Simulation summary

| formula | symmetry | system | method | remark | result | expt. |
|---|---|---|---|---|---|---|
| BaTiO3 | Amm2 | +3% shear strain between [010] and [100] | DD-RSH-CAM | - | computed smallest direct gap 5.471 eV | unstrained BaTiO3 (P4mm): smallest direct gap 3.05 eV (298 K, optical absorption) |
| Ca4SSe3 | R-3m | - | DFT-r2SCAN | - | shear modulus (Hill average) 37.56 GPa; Young's modulus (Hill average) 91.51 GPa; elastic constant C11 101.7 GPa; elastic constant C12 27.29 GPa; elastic constant C13 33.55 GPa | - |
| triclinic V2WO8 | No. 1 | ordered, space group Cm, 50% unlike pairs | DFT-r2SCAN | - | energy relative to the Cm order with 20% unlike pairs 32.11 meV/atom | - |
| cubic NbB12 | No. 225 | - | DFT-PBEsol | - | computed band gap 0.00 eV | - |
| Ba2CoAgN | P4/mmm | - | DFT-PBEsol | - | lowest optical phonon at the zone centre (negative if imaginary) 35.27 cm⁻¹ | - |
| Ru4AgGa5 | P4/mmm | - | DFT-r2SCAN | - | formation energy -0.26 eV/atom | - |
| rhombohedral ordered Hg0.25Zn0.75S | No. 160 | - | AM05 | - | hole mass (harmonic mean over directions) 0.424 m_e | - |
| Sc5Ag4Zn | P4/mmm | -3% uniaxial strain along [110] | DFT-r2SCAN | - | density of states within about 0.2 eV of the Fermi level 0.725 states/eV per atom; uniaxial stress, positive in tension -2.816 GPa | - |
| tetragonal ZrO2 | - | - | DFT (LDA) | doubtful: it includes the strain energy of another functional's geometry | formation energy -3.83 eV/atom | ZrO2 (phase not stated): formation enthalpy -3.73 eV/atom (298 K) |
| rhombohedral Fe4ZnGa3 | No. 166 | - | PET-OMat-S (machine-learned potential) | - | volume 12.0 Å³/atom | - |
| cubic ordered SrTe0.75S0.25 | No. 221 | - | optB88-vdW | - | formation energy -1.95 eV/atom | - |
| PbZnTe2 | P3m1 | - | MS2 | doubtful: it includes the strain energy of another functional's geometry | formation energy -0.23 eV/atom | - |
| trigonal HgZrF6 | No. 163 | - | DFT-r2SCAN | - | formation energy -3.09 eV/atom | - |
| RbKCu4Cl4I2 | Pm | +4.5% biaxial strain in the (100) plane | GLLB-SC | - | computed band gap 4.43 eV | - |
| tetragonal Sc4FeAl3 | No. 123 | (001) biaxial strain, ε = +1.6% | DFT (LDA) | - | density of states within about 0.2 eV of the Fermi level 0.434 states/eV per atom | - |
| rhombohedral LaNbP2 | No. 166 | in the unit cell of LaHfP2 | PET-MAD-S 1.6 (machine-learned potential) | - | bulk modulus 82 GPa | - |